Computed values

Formula, Symmetry, System, Method, Ionization potential (IP) [eV]
KCuZrSe₃, "Cmcm, no. 63", "(010) facet, top layer a half layer of K, then 2 Se, from the bulk band edges", DFT-r2SCAN, 2.0
LiLa₂HO₃, "Immm, no. 71", "(101) facet, top layer a half layer of LiO, then O, from the bulk band edges", DFT-HSE06, 5.1
La3CuSnSe7, P63, "(10-10) surface, ending in Se over Se and La, from the bulk band edges", r²SCAN+rVV10, 5.5
C54 RuAl₂, -, "(111) facet, top layer Al, then Al and Ru, from the bulk band edges", DFT-r2SCAN, 3.8
Rb₂Mo₃O₉(SeO₃), "P6₃, no. 173", "(0001) facet, top layer Rb, then 3 O, from the bulk band edges", DFT-HSE06, 7.1
Ba5Nb2O10, Cmc21, "(110) surface, ending in half a plane of Ba4O2 over O, from the bulk band edges", DFT-r2SCAN, 4.1
Mg₄VO₅, "I4/m, no. 87", "(310) facet, top layer Mg₄VO₅, then Mg₄VO₅, from the bulk band edges", r²SCAN+U, 2.4
Zr₂O(AsO₄)₂, "C2/m, no. 12", "(001) facet, top layer ZrO₃, then OAs, from the bulk band edges", DFT-HSE06, 7.8
C₁₈H₃₀CdN₄O₆S₂, "P1̄, no. 2", "(111) facet, top layer 2 H, then OH (out of OH₂), H (out of OH₂) and C, from the bulk band edges", DFT-HSE06, 6.5
Na₃OCl, "Pm3̄m, no. 221", "(100) facet, top layer a half layer of NaCl, then Na₂O, from the bulk band edges", DFT-r2SCAN, 3.7
pyrochlore yttrium hafnate, "Fd3̄m, no. 227", "(211) facet, top layer a half layer of YHfO, then O, from the bulk band edges", DFT-HSE06, 5.8
defect chalcopyrite ZnGa2Te4, I-4, "(001) surface, ending in half a plane of Ga over 2 Te, from the bulk band edges", DFT-HSE06, 5.3